According to HSE06 ΔSCF on r2SCAN+rVV10 geometries, a C atom (in C2H5Zn; bonded to 2 H, C and Zn) of the adsorbed product of the step O-H* + ZnEt2 → O-ZnEt* + C2H6 on hydroxylated monoclinic HfO2(-111), with 2.3 terminal OH and 2.3 bridging OH per nm² (coverage 0.76 per nm²) (remark: not checked against measurements; the product may have lower forms) has a core-level C 1s binding-energy shift (relative to C bonded to 2 H, C and Zn in gaseous ZnEt2) of -0.80 eV. At the HSE06 level, the Cl dopant at the O site of amorphous In-Ga-O with cation ratio In:Ga = 1:2 (remark: a learned potential made the glass; not checked against measurements) shows an intersite standard deviation of the energy change on filling the oxygen vacancy (per ½Cl$_2$ consumed, vacant site charge 0, filled site charge +1, ε$_F$ at the CBM) of 0.91 eV and an intersite standard deviation of the energy change on filling the oxygen vacancy (per ½Cl$_2$ consumed, vacant site charge +2, filled site charge +1, ε$_F$ at the CBM) of 0.77 eV. According to LAK ΔSCF on r2SCAN geometries, a Ru atom (bonded to 9 Ru at 2.59 to 2.73 Å and 2 Hf at 3.15 to 3.27 Å; 2.2 Å from the defect's centre; in the electrode's outer plane) at an O vacancy (2.2 Å into the amorphous HfO2 from the electrode's outer plane) in a stack of pair of Ru(0001) electrodes separated by amorphous HfO$_2$ (remark: atoms' shifts narrowly missed their lab check; one small model of the interface; the stack has a lower, rebuilt form; includes a wider rearrangement of the stack) has a Ru 3d core-level shift relative to the same atom in the defect-free structure of -0.33 eV. According to PBE0-D3(BJ) on r2SCAN+rVV10 geometries, the reaction Ta-O + H2O → Ta-OH + H-O of one molecule with one Ta-O bond in vitreous Ta$_2$O$_5$ (at one 1.92 Å bond picked for a low product, with the attacked Ta bonded to 6 O, and the leaving O to 2 Ta at an angle of 143° to the bond) (remark: a learned potential made the glass) has a theoretical band gap E$_g$ at Γ of the pristine host (no molecule present) of 5.48 eV and a theoretical zone-centre energy gap of the cell before the neighbouring molecule reacts of 5.51 eV. At the LAK on r2SCAN geometries level, an In atom (bonded to 6 O; 3.72 Å from the defect) at interstitial H (charge -1; as a hydroxyl; nearest metals Ga at 2.4 Å, Zn at 2.5 Å, Ga at 2.8 Å, Ga at 2.9 Å and In at 3.0 Å) in amorphous 4:2:3 indium-gallium-zinc oxide (remark: such values missed their lab check, which had only other elements; a learned potential made the glass; it may ionize in a larger cell; metals trap two of the electrons, and in HSE06 such forms are almost never as stable as charge +1; includes a lasting rearrangement of the glass) shows a C_Q(¹¹⁵In) of 153 MHz. According to PBEsol, a Be substitutional in cubic diamond (carbon) (charge -2) (remark: from a small supercell, whose images affect the defect strongly) has a Be self-force constant (same in all directions) of 31.5 eV/Å². At the PBEsol (partly with r2SCAN force constants) + T-matrix and Boltzmann transport level, Ir on Si's site in 3C-SiC [F-43m] (charge +1, no free-carrier scattering, 1e20 defects/cm³, 300 K, relaxation-time approximation) (remark: the same calculation in r2SCAN missed its lab check on dopants that give free carriers; the defect's scattering is probably a little low; from a small supercell, whose images affect the defect strongly) shows a cut-off frequency below which phonon modes account for 50% of the lattice heat conduction of 6.3 THz and a phonon MFP Λ at κ$_{cum}$/κ$_L$ = 50% of 93 nm. According to r2SCAN+rVV10, layer-ordered wurtzite GaN with Sc on 16.7% of cation sites, all in every second (0001) cation layer (stress-free, Ga40Sc8N48 cell, uniform polarization reversal through the layered hexagonal structure) (remark: not checked against measurements) has a polarization reversal barrier of 344.5 meV per formula unit and a total energy change on polarization reversal with the dopant configuration frozen of 0.2 meV per formula unit.